HfTi3N4 (Cmmm)
functional: r2SCAN
remark: 100% if the elements aren't told apart
Wulff area ratio A_{hkl}/A_total for the dominant form: 67 %

MgO (Fm-3m), Na on Mg's site
functional: the study of a defect (r²SCAN, against HSE06's band edges, with one trapped carrier's self-interaction removed)
defect formation enthalpy at mid-gap E_F under the growth conditions most favourable to the defect: -0.68 eV

Mg3VO4 (P2/c)
functional: r²SCAN+U
ρ: 4.11 g/cc
ΔE vs. competing phases: 4 meV/atom

BaTl2Sb (P4mm), (001) surface
functional: r²SCAN+rVV10
surface energy per unit area: 0.48 J/m²

AlYTeO6 (P-31c)
functional: G0W0 with the Bethe-Salpeter equation (from r²SCAN)
remark: estimated for the indirect exciton, with the direct one at 5.57 eV
computed E_g^opt (G0W0+BSE): 5.46 eV

InScS3 (Cmc21)
functional: the RPA on parting layers (on PBEsol's orbitals, with optB86b-vdW's spacing and relaxation)
E_exf (RPA): 15.5 meV Å⁻²

AcH2I (P-3m1), O on H's site
functional: the study of a defect in DD-RSH-CAM (with r²SCAN+rVV10's lattice and size correction)
donor level below the CBM (DD-RSH-CAM): 2.08 eV
defect acceptor ionization energy E_A − E_V from DD-RSH-CAM: 2.16 eV
deepest defect level from the nearest band edge (DD-RSH-CAM): 2.08 eV

Cu3PdLa4(001) surface (Pmm2)
functional: PBEsol
surface energy per unit area: 0.76 J/m²

Ir4Fe5(211) surface (I4/mmm)
functional: r2SCAN
surface energy per unit area: 2.43 J/m²

V2MnSrNa2O8 (P21/c), silicon interstitial defect (Si_i)
functional: r²SCAN+U
remark: with one V atom pushed out of its site
volume change on inserting one Si atom: 8.9 Å^3

α-germanium nitride
functional: r²SCAN+rVV10, without spin-orbit coupling, over all directions
average electron effective mass: 0.27 m₀

Os3Hf3GeSb2 (P-62m)
functional: r2SCAN
shear modulus G: 80 GPa
modulus of elasticity in tension: 212 GPa

CuPd3Sc4(110) surface (P4/mmm)
functional: r2SCAN
WF: 3.58 eV

Ga3MgTb(010) surface (Cmcm)
functional: r2SCAN
surface energy per unit area: 0.78 J/m²

TiGa24Si7C8N24 (Cm)
functional: r²SCANh
total magnetic moment per atom: 0.00 μ_B/atom

SnGa4Sb2Se (I-42m)
functional: r²SCAN+rVV10
ρ: 5.44 g/cc
ΔE vs. competing phases: 47 meV/atom
energy of cohesion: 3.21 eV atom⁻¹